According to Stillinger-Weber (force field), S3SeZn4 in P3m1 has an average volume per atom of 20.6 Å³/atom.
According to DFT (LDA), CaCeCuO4 in Aem2 has a unit-cell edge length a of 5.450 Å, a b-axis lattice constant of 5.088 Å, a lattice parameter c of 12.02 Å, a mass density of 6.136 g cm⁻³ and a mean nearest-neighbour distance of 2.029 Å.
According to SevenNet-l3i5 (machine-learned potential), AlGa2InO6 in Cm (remark: without LO-TO splitting) has a highest Γ-point phonon frequency of 730 cm⁻¹.
According to DFT (LDA), HZO in P-4m2 has an average volume per atom of 10.7 Å³/atom.
At the LDA+U level, Pb2FeNbO6 in Pmm2 (no spin) shows a relative energy vs. the run started from ferromagnetic order of 2022 meV per Fe atom.
At the PET-OMat-S+D3(BJ) (machine-learned potential) level, C2GaNb in P6_3mc shows a formation enthalpy of 0.42 eV per atom.
According to MACE-MPA-0 (machine-learned potential), Al2O6SrZr in P-3m1 (remark: without LO-TO splitting) has a highest Γ-point phonon frequency of 915 cm⁻¹.
According to DFT-PBEsol, Al2Bi2Ga2S9 in Pbam has a formation enthalpy of -0.63 eV per atom.
According to PET-OMat-S (machine-learned potential), TiCrC2 in R-3m (-1.2% uniaxial strain along [0001]) has an average volume per atom of 9.2 Å³/atom.
According to DFT-PBEsol, Ge5Si3 in P3m1 (+3.6% uniaxial strain along [1-100], other dimensions held) has a lowest ω_opt(Γ) (< 0 if imaginary) of 50.36 cm⁻¹.
According to rSCAN, a sheet of SnCdTe2 (remark: doubtful) has an electron affinity χ of 4.03 eV.
According to DFT (r2SCAN), zinc-blende GeSi has an average volume per atom of 21.3 Å³/atom.
At the DFT-PBEsol level, Ba2HfTe4 in I4/mmm shows a mass density of 6.185 g cm⁻³, a mean nearest-neighbour distance of 2.953 Å, a unit-cell edge length a of 5.482 Å, a lattice parameter c of 17.22 Å and an average Hf-site bond length (6 nearest neighbors) of 2.788 Å.
According to DFT (LDA), Al2SSe in P-6m2 (+4.5% biaxial strain in the (0001) plane) (remark: doubtful) has an electron effective mass m* of 0.60 m₀.
According to MACE-MPA-0 (machine-learned potential), MgO2Sr in P4/mmm has a lowest ω_opt(Γ) (< 0 if imaginary) of -226.1 cm⁻¹.
According to GW (G0W0@PBEsol), AlBNP in P3m1 (-2% biaxial strain in the (0001) plane) has a theoretical Eg of 1.70 eV.